formula; symmetry; method; result; measured
Tl2Hg6Te7; P42nm; r2SCAN; "ρ_calc 7.58 g/cm³; energy relative to competing phases 34 meV/atom; cohesive energy per atom 1.72 eV atom⁻¹"; -
CaPd3Si2; P6/mmm; r2SCAN; formation energy from the elements -0.75 eV atom⁻¹; -
NiFe2TiO6; R3; PBE; "highest magnetic moment on any atom 3.54 Bohr magnetons; net magnetization 0.00 T"; -
Rb3Pt2Sc3S10; Cm; HSE06; theoretical VBM–CBM gap 1.74 eV; -
La2CeO5; C2/c; r2SCAN; "ρ_calc 6.21 g/cm³; energy relative to competing phases 29 meV/atom; cohesive energy per atom 6.92 eV atom⁻¹"; -
anatase-type zirconium oxide; -; r2SCAN; formation energy from the elements -3.69 eV atom⁻¹; ZrO2 (α, monoclinic, P21/c): formation enthalpy -263.04 kcal/mol (single crystal, 298.15 K)
CoNi2Sn4; C2/m; r2SCAN; cell volume per atom 17.6 Å3/atom; -
rhombohedral perovskite caesium germanium bromide; -; r2SCAN+rVV10; net magnetic moment μ 0.00 μ_B/atom; -